Calculated properties

formula; symmetry; case; method; energy difference ΔE with respect to the unstrained lattice [meV/atom]; mean in-plane normal stress in the tension-positive convention [GPa]
Ti3Mo3Co7; R3m; -1.5% biaxial strain in the (11-20) plane; PET-OMAD-S (machine-learned potential); 7.267; -6.469